Calculated properties

compound & symmetry & case & functional & lowest q = 0 optical phonon frequency ν$_{opt}$ (minus sign if imaginary) [1/cm] \\
\hline
ordered Ta$_{0.5}$Nb$_{0.5}$P & P-6m2, No. 187 & 8 GPa & PET-OMAD-S (machine-learned potential) & 185.2 \\
RhCu & P-6m2, No. 187 & - & PBE & 97.85 \\